uncovered GaAs(110) substrate, recoil ejection of Ga from the surface, kick along the outward normal to the Ga atom, which has 3 Ga-As bonds to the surface and lies 0.66 Å below the highest atom, 1.35 nm² cell at 0 K; r²SCAN molecular dynamics (remark: not checked against measurements); outward kinetic energy left to the Ga once it has escaped (estimated after a recoil of 6.295 eV): 0.02 eV; outward kinetic energy left to the Ga once it has escaped (estimated after a recoil of 6.641 eV): 0.39 eV; outward kinetic energy left to the Ga once it has escaped (estimated after a recoil of 8.374 eV): 2.15 eV